A missing N atom in ordered Sc0.5Al0.5N [No. 26] (Wyckoff position 2a (0, 0.18, 0.56)) was studied in r2SCAN with HSE06 band edges, where its triple donor level (3+/2+) above Ev equals 0.71 eV, its triple donor level (3+/2+) below Ec equals 3.51 eV, its double donor level (2+/+) above Ev equals 1.33 eV, its double donor level (2+/+) below Ec equals 2.89 eV, its donor level (+/0) above Ev equals 2.80 eV and its donor level (+/0) below Ec equals 1.42 eV.
Within DD-RSH-CAM, substitutional La on the Ca site in Ca5ZnO6 [No. 12] (4h site at (0, 0.17, 0.5)) is found to have a transition level (+/-) above Ev of 5.94 eV and a transition level (+/-) below Ec of 0.62 eV.
A missing O atom in TiO2(B) [No. 12] (4i Wyckoff site with reduced coordinates (0.13, 0, 0.5)) was studied in HSE06 (remark: further charges may be stable), where its double donor level (2+/+) above Ev equals 3.95 eV and its double donor level (2+/+) below Ec equals 0.43 eV.
Within r2SCAN+rVV10 with HSE06 band edges, a missing Sb atom in BiSb7Te12 [No. 12] (8j site at (0.15, 0.38, 0.19)) is found to have an acceptor level (0/-) above Ev of 0.00 eV, an acceptor level (0/-) below Ec of 0.48 eV, a double acceptor level (-/2-) above Ev of 0.00 eV, a double acceptor level (-/2-) below Ec of 0.48 eV, a triple acceptor level (2-/3-) above Ev of 0.01 eV and a triple acceptor level (2-/3-) below Ec of 0.47 eV.